Calculated properties

## GdCl3 in C2/m
DFT-HSE06 results
calculated band gap: 5.89 eV

## orthorhombic Sr2IrZn in Amm2
r²SCAN+rVV10 results
net moment: 0.00 μB/atom

## (100)-oriented cubic AlZr3N4 surface in Pm-3m
r²SCAN+rVV10 results
surface energy: 1.55 J/m2

## (110)-oriented tetragonal In2AsTe surface in P4/mmm
DFT-r2SCAN results
work function: 4.38 eV

## monoclinic CuGe3S8F48 in C2/m
r²SCAN+rVV10 results
shear modulus: 7 GPa
Young's modulus: 18 GPa

## tetragonal HfTaMn in I4mm
DFT-r2SCAN results
net moment: 0.00 μB/atom

## tetragonal LaAgSb2 in P4/nmm
r²SCAN+rVV10 results
net moment: 0.00 μB/atom

## monoclinic Y8Sc18VN27 in C2/m
r²SCANh results
calculated band gap: 0.74 eV

## cubic ordered Mg0.75Hg0.25Te in P-43m
the study of doping limits (r²SCAN, against HSE06's band edges) results
n-type doping limit below the conduction-band bottom: -0.06 eV
p-type doping limit above the valence-band top: 0.34 eV
lower doping limit: -0.06 eV

## tetragonal Cs3Sr2H7 in I4/mmm
DFT-HSE06 results
calculated least direct gap: 3.81 eV

## orthorhombic AgMg2F5 in Cmcm
DFT-r2SCAN results
energy of formation: -3.12 eV/atom

## PuNi3-type YNi3
DFT-r2SCAN results
mean energy of a set of vacancies: 1.06 eV